Calculated properties

With r2SCAN+SOC, we obtain for a neutral Bi-on-Ca antisite in CaCuBi [P31m] (27-atom cell, from the pure elements) (remark: doubtful: it includes the strain energy of another functional's geometry) an energy of formation of 3.22 eV.

Calculations on a neutral Sn vacancy (V_Sn) in La₄SnSbSe₂ [P2/m] (32-atom cell, chemical potentials of the pure elements) with r2SCAN+D3(BJ)+SOC (remark: doubtful: it includes the strain energy of another functional's geometry) yield an energy of formation of 2.90 eV.